First-principles data

According to RPBE//r2SCAN+rVV10, the reaction SiH2Cl2(g) → SiH2Cl* + Cl* (dissociative adsorption; SiH2Cl goes to the Ge atom and Cl to the Si atom) at two neighbouring rebonded atoms at a step's foot (bare Si and bare Ge) on 2×1-reconstructed Si(001) with rebonded SB steps, otherwise H-terminated (4.73 nm² supercell) (remark: r2SCAN+rVV10 missed its lab check on barriers; a barrierless path may exist) has an activation barrier (from the adsorbed state) of 0.15 eV, a transition-state energy (relative to the separated reactants) of 0.15 eV and a reverse barrier of 1.83 eV.